{"formula": "aqueous cleavage of the Si-O bond of Si(OH)3-OAs(OH)2 (a cluster model of arsenic-doped oxide) by acid hydrolysis with H3O⁺", "case": "microsolvated by 3 extra waters, 1 mol/L etchant, associative route", "xc": "ωB97M-V/SMD//B3LYP-D4", "remark": "this method missed its lab check; the change with temperature is unreliable; probably too high, as the hydronium must stay beside the bond", "Gibbs free energy barrier at 80 °C (largest rise from the reactants or any preceding minimum) [kJ mol⁻¹]": 90.1, "log₁₀(k_TST/s⁻¹) per bond (80 °C, [etchant] = 1 M)": -0.5, "Gibbs free energy barrier at 160 °C (largest rise from the reactants or any preceding minimum) [kJ mol⁻¹]": 107.5, "log₁₀(k_TST/s⁻¹) per bond (160 °C, [etchant] = 1 M)": 0.0}
{"formula": "the aqueous cleavage of the Si-H bond of Si(GeH3)(SiH3)2-H (a cluster model of SiGe) by HF2⁻", "case": "3 further explicit waters, etchant at 1 mol/L, direct path with no adduct", "xc": "LC-ωPBE-D3(BJ)/SMD//B3LYP-D4", "remark": "this method missed its lab check", "Gibbs free energy barrier at 25 °C (largest rise from the reactants or any preceding minimum) [kJ mol⁻¹]": 82.5, "log₁₀(k_TST/s⁻¹) per bond (25 °C, [etchant] = 1 M)": -1.7}
{"formula": "clean (0001) surface of ruthenium", "case": "reaction Hf(NMe2)4 → C8H23HfN4* + H* (by C-H scission; Hf(NMe2)4 = tetrakis(dimethylamido)hafnium) at a full inhibitor layer of hexafluoroacetylacetone (enol) (bound by Hhfac → C5HO2F6* + ½ H2; 2.5 per nm²), in-plane cell area 1.57 nm², pressure of the gas 10 Pa", "xc": "transition-state theory on optB88-vdW//r²SCAN+rVV10", "remark": "not checked against measurements; the inhibitors move aside, over an unknown barrier; with estimated vibrations", "Arrhenius E_a of the reaction from the adsorbed state at 250 °C [eV]": 0.65, "base-10 logarithm of the unimolecular rate constant from the adsorbed state in s⁻¹ at 250 °C": 2.3, "decadic logarithm of the reaction probability per incident molecule at 250 °C": -7.4}
{"formula": "zinc-blende SiGe", "sg": "F-43m", "case": "interstitial F next to interstitial O, an ordered alloy, charge +1, atom: Si with 1 O at 1.61 Å, 1 F at 1.67 Å and 2 Ge at 2.35 Å, 1.6 Å from the defect", "xc": "r²SCAN ΔSCF", "remark": "such values missed their lab check; one k-point can split like atoms by about 0.3 eV; the frozen core may make Si's shifts 10 to 20% too large", "Si 2p core-level shift relative to the perfect crystal [eV]": 1.78, "initial-state Si 2p binding-energy shift with respect to the pristine crystal [eV]": 1.09, "screening contribution to the Si 2p binding-energy shift with respect to the pristine crystal [eV]": 0.69}
{"formula": "F-43m InP with [Te_P] = 1.2×10²¹ cm⁻³ (6.25% of P sites)", "case": "ordered neutral dopants, lattice constants fixed at pristine r2SCAN+rVV10 values", "xc": "r²SCAN", "remark": "not checked against measurements; rough, as the carriers share unlike valleys", "mean lattice strain Δa/a on cell relaxation [%]": 0.944, "dopant-induced linear strain normalized to dopant density [Å^3]": 7.70, "calculated E_g(strained) − E_g(unstrained) for the dopant-induced lattice strain alone [eV]": -0.165}
{"formula": "gas-phase reaction Ti(C5Me5)(NMe2)3 → Ti(C5Me5)H(NMe2)2 + MeN=CH2", "xc": "ωB97M(2)//PBE0-D3(BJ)", "remark": "not checked against measurements", "ΔH_rxn at 298 K [kJ mol⁻¹]": 162.5}
{"formula": "reaction C2Cl4(g) + e⁻ → CCl2CCl(g) + Cl⁻(g)", "case": "parent molecule: tetrachloroethylene", "xc": "B2GP-PLYP-D3(BJ)//ωB97X-D3(BJ)", "remark": "not checked against measurements", "0 K thermochemical limit for the reaction [eV]": 0.27}
{"formula": "amorphous oxide with a metal composition of In:Ga:Zn = 1:1:4", "case": "O atom (bonded to 2 In, 1 Ga and 1 Zn at 1.83 to 2.55 Å), pristine, quenched model 3", "xc": "LAK on r²SCAN geometries", "remark": "such values missed their lab check; a learned potential made the glass", "nuclear quadrupole coupling constant C_Q of ¹⁷O [MHz]": 2.97}
{"formula": "gas-phase reaction HCl + Si(NH2)4 → NH3 + SiCl(NH2)3", "case": "second reactant: a molecular model of an amino group; surface modeled: silicon nitride", "xc": "r²SCAN-D4//ωB97X-D3(BJ)", "remark": "not checked against measurements", "enthalpy of the singlet transition state for step 2 of 2 relative to the separated reactants at 298 K [kJ mol⁻¹]": -20.6}
{"formula": "an isolated pair of neutral Be and Ru atoms", "case": "lowest electronic state found, relative to the separate atoms", "xc": "scalar-relativistic CCSD(T)", "remark": "not checked against measurements", "pair interaction energy at an interatomic distance of 0.4 Å [eV]": 725.1, "pair interaction energy at an interatomic distance of 0.45 Å [eV]": 520.7, "pair interaction energy at an interatomic distance of 0.5 Å [eV]": 383.0, "pair interaction energy at an interatomic distance of 0.6 Å [eV]": 219.5, "pair interaction energy at an interatomic distance of 0.7 Å [eV]": 130.8, "pair interaction energy at an interatomic distance of 0.8 Å [eV]": 78.28}
{"formula": "NbP", "sg": "I41md", "case": "slip by [1-10] on (001), between atomic planes 1.91 Å apart", "xc": "r²SCAN", "remark": "not checked against measurements", "unstable SFE with out-of-plane relaxation only [mJ/m²]": 1603, "fraction of the full slip at which the generalized stacking fault energy peaks, relaxed only along the normal": 0.25, "τ_max (relaxed only along the normal) [GPa]": 21.35}
{"formula": "formation of the TiF2(OH)⁺/OH⁻ ion pair in electron collisions with free TiF2(OH)2 molecules", "xc": "CCSD(T)//ωB97X-D3(BJ)", "remark": "not checked against measurements", "0 K thermochemical limit for the reaction [eV]": 11.48}
{"formula": "gas-phase dissociative ionization e⁻ + GaH2(NHMe) → GaH(NHMe) + H⁺ + 2 e⁻", "xc": "CCSD(T)//ωB97X-D3(BJ)", "remark": "not checked against measurements", "0 K thermochemical limit for the reaction [eV]": 17.11}
{"formula": "hydroxylated monoclinic ZrO2(-111), with 4.5 bridging OH per nm²", "case": "surface Zr atom (bonded to 6 O, and to Cl of the adsorbate; 1.7 Å below the adsorbate-free surface's top heavy atom) beside reacted Cl2 (split into Cl (on Zr) and ClHO (with OH from the slab, on Zr)), coverage 0.75 per nm²", "xc": "PBEsol ΔSCF on r²SCAN+rVV10 geometries", "remark": "its lab check passed, but had no case like this; its calibration, in a metal, may not carry over; other products may be lower; less sure for a transition metal in a compound", "Zr 3d5/2 binding energy (referenced to the vacuum level of the adsorbate-free surface, calibrated to one measured line) [eV]": 185.84}
{"formula": "elementary step SiCl3N(C(CH3)(NCH3))(CH3)* → SiCl3* + Me-amd* on NiSi(111) with mixed Ni/Si termination", "case": "Me-amd: N,N'-dimethylacetamidinate", "xc": "r²SCAN+rVV10//rev-vdW-DF2", "remark": "the same calculation in rev-vdW-DF2 missed its lab check; a lower, chelated state may have been missed; only an estimate, as no saddle converged", "transition-state energy relative to the adsorbed reactant [eV]": 0.79}
{"formula": "a single Ag adatom on bare Ge(100), with buckled dimers (p(2×2))", "case": "unreacted with the surface", "xc": "rev-vdW-DF2", "remark": "the same calculation in r2SCAN+rVV10 missed its lab check; may include a change of the surface itself", "binding energy relative to the free atom (positive = bound) [eV]": 1.92}
{"formula": "pristine iridium (111) substrate", "case": "F atom (bonded to C; one of 6 alike) of intact adsorbed hexafluorobutadiene, θ = 0.98 nm⁻²", "xc": "PBEsol ΔSCF on r²SCAN+rVV10 geometries", "remark": "its lab check passed, but had no case like this", "fluorine 1s electron binding energy below the Fermi level after calibration against a single experimental peak [eV]": 685.29}
{"formula": "Al4Ca", "sg": "#139", "case": "randomly located calcium vacancy defects (V_Ca), concentration 30% on the calcium sublattice, 6.0 per 100 sites overall", "xc": "PBEsol", "remark": "a cell changed shape, which a film might not allow", "volumetric mass density [g/cc]": 2.22, "volumetric strain with respect to the ideal crystal with an equal number of sites (error bar of at least 0.5 percentage points) [%]": -2.0}
{"formula": "bixbyite indium(III) oxide", "sg": "#206", "case": "Si_In-Vac_O complex, ground-state configuration in each charge state", "xc": "DD-r²SCAN", "remark": "not checked against measurements", "lowest principal value of the elastic dipole tensor for q = +3, E_F = E_VBM (positive = expansive) [eV]": -12.5, "intermediate principal value of the elastic dipole tensor (positive = expansive) for charge state +3, Fermi level at the VBM [eV]": -2.4, "largest principal elastic dipole component, q = +3, Fermi level referenced to and set at the VBM (positive sign for lattice dilation) [eV]": 2.5}
{"formula": "the gas-phase ion-pair formation e⁻ + Hf(O)H2 → HfH2⁺ + O⁻ + e⁻", "xc": "CCSD(T)//ωB97X-D3(BJ)", "remark": "not checked against measurements", "0 K thermochemical limit for the reaction [eV]": 13.60}
{"formula": "polar o-phase (Pca21) Hf0.5Zr0.5O2 (101) film with 8 layers of metal ions and vacuum on both sides", "case": "polar axis c, Hf and Zr in alternate planes, with 1 × (O replaced by N on the positive face and O replaced by F on the negative face) per 37 Å² cell", "xc": "r²SCAN+rVV10", "remark": "not checked against measurements", "⟨d_bond⟩ in cation layer 7 from the P+ face [Å]": 2.136, "⟨d_bond⟩ in cation layer 8 from the P+ face [Å]": 2.055}
{"formula": "gas-phase dissociative ionization e⁻ + AlH2(OSiMe3) → AlH(OSiMe3)⁺ (rearranged) + H + 2 e⁻", "xc": "CCSD(T)//ωB97X-D3(BJ)", "remark": "not checked against measurements", "0 K thermochemical limit for the reaction [eV]": 10.11}
{"formula": "gas-phase reaction NbCl5(NCMe) → NbCl5 + MeCN", "case": "NCMe: acetonitrile", "xc": "a collision-limit estimate on PBE0-D3(BJ)", "remark": "not checked against measurements", "upper-limit estimate of log10(k_∞ / s⁻¹) at T = 200 °C": 9.2, "upper-limit estimate of log10(k_∞ / s⁻¹) at T = 300 °C": 10.5, "upper-limit estimate of log10(k_∞ / s⁻¹) at T = 400 °C": 11.5}
{"formula": "removal of one fluorine atom from an isolated SiF2Br molecule to leave SiFBr", "xc": "B2GP-PLYP-D3(BJ)//ωB97X-D3(BJ)", "remark": "not checked against measurements", "BDE(0 K) [eV]": 4.61}